Calculated properties

r2SCAN predicts that Sn4Ge11Si (space group P3m1) has a density of states within about 0.4 eV of the Fermi level of 0.126 states/eV per atom. r2SCAN gives the CaIrO<sub>4</sub>(010) surface (space group P2<sub>1</sub>/c, monoclinic) (film 5.1 angstroms in thickness) a mean distance to the nearest neighbour of 1.896 Å, a distance between the film's outermost nuclei of 4.399 Å and a shortest distance between two atoms of 1.796 Å. PBEsol gives Ca<sub>2</sub>ScSbO<sub>6</sub> (space group Fm-3m, cubic) a volume of 13 Å³ per atom. r2SCAN predicts that the neutral tantalum self-interstitial (Ta<sub>i</sub>) in Ta<sub>3</sub>TiC<sub>2</sub>Sn<sub>2</sub> (space group P3m1, trigonal) (32-site supercell, all Δμ = 0 relative to the elemental phases) has a formation energy of 6.8 eV. PBEsol gives the (110) surface of Co2PdNi2 (space group I4/mmm) (7.2 Å film) a density of states within about 0.2 eV of the Fermi level of 1.310 states/eV per atom, a spin polarisation near the Fermi level of -73.48 % and a largest spin moment on one atom of 1.993 μB. r2SCAN predicts that the Pt<sub>4</sub>Cu(10-11) surface (space group R-3m, rhombohedral) (film 4.7 angstroms in thickness) (remark: doubtful: the cells may differ in a second way, such as a distortion that only some of them made, so their differences needn't come from the stated change) has a work function of 5.8 eV. HSE06 predicts that a lead dopant on a germanium site (PbGe) in Mg<sub>3</sub>PtAl<sub>3</sub>Ge<sub>2</sub> (space group P-62m, hexagonal) (1-in-6 replacement) has a density of states within about 0.4 eV of the Fermi level of 0.175 states/eV per atom. r2SCAN gives the (11-20) surface of Y3Sb2Se (space group P-3m1) (4.2 Å film) a surface energy of 0.9 J/m². mBEEF gives Fe<sub>6</sub>IrGa (space group R-3m, rhombohedral) a density of states within about 0.4 eV of the Fermi level of 0.564 states/eV per atom, a spin polarisation near the Fermi level of -27.26 % and a largest spin moment on one atom of 2.940 μB. r2SCAN gives a neutral C vacancy (next to 2 Hf and 4 Ti) in HfTi4C5 (space group C2/m) (30-atom cell) a density of states within about 0.4 eV of the Fermi level of 0.178 states/eV per atom. rev-vdW-DF2 gives TiTaMoAl (space group P4mm, tetragonal) (remark: doubtful: it includes the strain energy of another functional's geometry) a formation energy of -0.3 eV per atom. PBEsol gives the FeAlO<sub>4</sub>(110) surface (space group I4<sub>1</sub>md, tetragonal) (film 8.7 angstroms in thickness) (remark: not the ground state) a surface energy of 1.0 J/m². r2SCAN gives the (110) surface of Ti8Nb (space group I4/mmm) (6.1 Å film) a mean distance to the nearest neighbour of 2.771 Å, a distance between the film's outermost nuclei of 3.823 Å and a shortest distance between two atoms of 2.766 Å. HISS predicts that the (100) facet of BaCoTe2O8 (space group No. 12) (8.4 Å film) has an ionization potential of 7.6 eV. r2SCAN gives the Ti<sub>2</sub>Ta<sub>4</sub>Nb(010) surface (space group P-1, triclinic) (film 12.2 angstroms in thickness) a surface energy of 2.5 J/m². HSE06 predicts that the Sc<sub>4</sub>Ag<sub>2</sub>InAl(10-10) surface (space group R-3m, rhombohedral) (film 4.2 angstroms in thickness) has a theoretical band gap of 0.0 eV. HSE06 predicts that BaMgAu<sub>2</sub>Zn (space group I-4m2, tetragonal) (remark: doubtful: it includes the strain energy of another functional's geometry) has a formation energy of -0.5 eV per atom. EAM (force field) gives TiTaW<sub>4</sub> (space group Cmmm, orthorhombic) a shear modulus (Hill average) of 118.3 GPa, a Young's modulus (Hill average) of 305.1 GPa, a Poisson's ratio (Hill average) of 0.289, a longitudinal speed of sound in a polycrystal of 4.947 km/s, a transverse speed of sound in a polycrystal of 2.694 km/s and an elastic Debye temperature of 352.4 K. HSE06 gives a neutral selenium antisite on the germanium site (SeGe) in Ni<sub>3</sub>GeSe<sub>4</sub> (space group I-42m, tetragonal) (periodic cell with 32 atoms) a density of states within about 0.4 eV of the Fermi level of 0.552 states/eV per atom. HSE06 predicts that the Sr<sub>3</sub>Cu<sub>4</sub>Al<sub>2</sub>(110) surface (space group C2/m, monoclinic) (film 16.0 angstroms in thickness) has a theoretical band gap of 0.0 eV. PBEsol predicts that a sheet of KOsOCl4 has a density of states within about 0.4 eV of the Fermi level of 0.603 states/eV per atom, a spin polarisation near the Fermi level of -19.24 % and a largest spin moment on one atom of 0.278 μB. r2SCAN gives the Ir<sub>5</sub>Al<sub>6</sub>(001) surface (space group Immm, orthorhombic) (film 19.0 angstroms in thickness) a mean distance to the nearest neighbour of 2.536 Å, a distance between the film's outermost nuclei of 17.14 Å and a shortest distance between two atoms of 2.473 Å. r2SCAN+D3(BJ)-ATM gives a neutral gallium antisite on the bismuth site (GaBi) in BiGaO<sub>3</sub> (space group Cm, monoclinic) (30-site supercell, all Δμ = 0 relative to the elemental phases) a formation energy of 0.0 eV. HSE06 gives the YTiF<sub>6</sub>(001) surface (space group Fm-3m, cubic) (film 4.1 angstroms in thickness) a theoretical band gap of 2.0 eV. HSEsol predicts that the AgHg<sub>2</sub>InS<sub>4</sub>(010) surface (space group Cm, monoclinic) (film 8.2 angstroms in thickness) has a theoretical band gap of 2.1 eV. SevenNet-l3i5 (machine-learned potential) predicts that a mercury dopant on a gallium site (Hg<sub>Ga</sub>) in MAX-phase V<sub>2</sub>GaC (1-in-8 replacement) has a substitution energy of 1.2 eV. PBEsol gives the In<sub>5</sub>N<sub>2</sub>P<sub>3</sub>(010) surface (space group Cm, monoclinic) (film 5.8 angstroms in thickness) an electron affinity of 4.4 eV. HSE06 predicts that CuAgB<sub>2</sub>S<sub>4</sub> (space group I-4, tetragonal) (remark: doubtful: it includes the strain energy of another functional's geometry) has an energy of mixing from CuBS2 and AgBS2 in the I-42d structure of 27.05 meV/atom. HSE06 predicts that Ca<sub>6</sub>NiSb<sub>2</sub> (space group P-62m, hexagonal) has a theoretical band gap of 0.0 eV. DD-RSH-CAM predicts that HfWO<sub>5</sub> (space group Pm, monoclinic) has a theoretical widest gap near the Fermi level of 3.281 eV and a theoretical gap between filled and empty levels of 3.281 eV. PBEsol predicts that the Pt<sub>2</sub>NiCu<sub>3</sub>(100) surface (space group C2/m, monoclinic) (film 7.8 angstroms in thickness) has a work function of 5.0 eV. r2SCAN+SOC predicts that TaFeSi (space group Pnma, orthorhombic) has a density of states within about 0.4 eV of the Fermi level of 0.637 states/eV per atom.